Compound	Case	Theory	Remark	Relative stacking energy (AbBcA BaCcB set to zero) [meV per unit cell]	Interlayer distance between facing atomic planes [Å]
a bilayer of α-In2Se3-type Al2Se3 (fourfold side up) on α-In2Se3-type Al2Se3 (fourfold side down) in AbBcA AcBbA stacking	sites lettered from the bottom, anions in capitals	rev-vdW-DF2	not checked against measurements; sensitive to the choice of valence shells	74.48	3.861